crystal, symmetry, system, method, remark, result
4H-SiC, P63mc, "vacancy of Si next to interstitial O, 4H polytype, charge +1, spin 1/2, on the hexagonal site of Si, about Cs symmetry, nucleus: Si with 4 C at 1.87 to 1.98 Å, 3.15 Å from the atom with the most spin", HSE06, "a lower, rearranged state exists", net spin on the atom (in its Voronoi cell) 0.002 electrons
nonpolar orthorhombic Pbcn polymorph of ZrO2 at cation fractions of 6.25% In and 6.25% Ta, -, "cell and ions relaxed to zero stress, single Zr28In2Ta2O64 SQS cell", r2SCAN+rVV10, -, effective coordination number of In 5.9; mean bond length of In 2.150 Å; effective coordination number of Zr 5.7; mean bond length of Zr 2.094 Å; effective coordination number of Ta 5.7; mean bond length of Ta 1.984 Å
gas-phase TaF5···AlH(CH3)2 adduct formed prior to ligand exchange to TaHF4 and Al(CH3)2F, -, 2S+1 = 1, PBE0-D3(BJ)//ωB97X-D3(BJ), not checked against measurements, enthalpy at 298 K relative to the separated reactants -101.1 kJ/mol
the gas-phase reaction Ni(CO)2 → Ni(CO) + CO, -, -, CCSD(T)//PBE0-D3(BJ), a large T1 diagnostic, bond dissociation enthalpy at 298 K 176.2 kJ/mol